Ir monomer at an A step (square microfacet) on Ag(111)
functional: transition-state theory on PBEsol with r2SCAN+rVV10's prefactor
remark: the same calculation in r2SCAN+rVV10 missed its lab check on barriers; the adatom is metastable, as it's lower once it enters or rearranges the surface; only a scale, as the barrier is under 3 kT
terrace diffusion hop rate per path at 400 °C: 1.2e+11 s⁻¹